monoclinic Li₂AgPSe₃S (Cm)
functional: DFT (r2SCAN)
ρ: 3.918 g/cm^3
average nearest-neighbor distance: 2.279 angstrom
lattice constant a: 8.195 angstrom
lattice parameter b: 8.257 angstrom
c-axis lattice parameter: 6.652 angstrom
angle between the a and c axes of the conventional cell: 127.4 °

rhombohedral Na₂B₂ZrO₆ (R3̄m)
functional: hybrid DFT (HSE06)
ρ: 3.294 g/cm^3
average nearest-neighbor distance: 1.666 angstrom
lattice constant a: 5.191 angstrom
c-axis lattice parameter: 16.51 angstrom
mean Na-site bond distance (CN = 9): 2.705 angstrom